DFT results

crystal	space group	functional	remark	E_form [eV/atom]
Ti4Fe4Co3IrIn4	P-43m	r²SCAN	-	-0.13
BaSi4O9	P-6c2	r²SCAN+D3(BJ)-ATM	-	-3.13
Ti3Si2	P4/mbm	SG4	-	-0.89
Sc5ZrRh6	Cmmm	PET-OMAD-S (machine-learned potential)	-	-0.98
TiMo	Pmmn	r²SCAN	-	-0.08
ordered MgS0.5Te0.5	I-42d	TM	doubtful: it includes the strain energy of another functional's geometry	-1.13
InGaAsSb	P2221	HSE	doubtful: it includes the strain energy of another functional's geometry	-0.28
Na4C4P3N	Fmm2	optB88-vdW	doubtful: it includes the strain energy of another functional's geometry	0.30
Fe4Pt5	I4/mmm	PET-OMat-S (machine-learned potential)	-	-0.18
MgZrNi2Bi2	I-42d	HSE	-	-0.51
LaPu2B6C3	R-3m	SOGGA	not the ground state	-0.46
Ti3Rh6FeCo2	C2/m	AM05	not the ground state; doubtful: it includes the strain energy of another functional's geometry	-0.49
Cs2Zn2STe2	C2/m	OFR2	doubtful: it includes the strain energy of another functional's geometry	-0.91
ScAgAl	P-62c	r²SCAN+D3(BJ)-ATM	-	-0.39
Ti6WO12	R-3	r²SCAN	-	-2.99
Ga5AlP4As2	Cm	GGA-PBEsol	-	-0.39